Calculated properties

| formula | case | functional | remark | result |
|---|---|---|---|---|
| wurtzite ZnS alloyed with Ca at 33.3% of the cation sites | zero external stress, single Zn<sub>32</sub>Ca<sub>16</sub>S<sub>48</sub> SQS cell, lowest-lying free (unconstrained) switching path found, 48-f.u. cell | HSE06 on r2SCAN+rVV10 geometries | not checked against measurements | switching barrier 31.1 meV per formula unit |
| cation-codoped polar orthorhombic Hf<sub>0.5</sub>Zr<sub>0.5</sub>O<sub>2</sub> containing Mg (6.25% of cation sites) and Nb (12.5% of cation sites) | zero external stress, one special quasi-random Hf<sub>13</sub>Zr<sub>13</sub>Nb<sub>4</sub>Mg<sub>2</sub>O<sub>64</sub> cell, domain-wall-free switching with interchange of the spacer and polar layers | PBEsol | not checked against measurements | switching barrier 47.3 meV per formula unit; energy of the reversed state relative to the start, with the dopants left in place 1.5 meV per formula unit; spontaneous polarization (half the charge switched along c) 53.9 μC/cm² |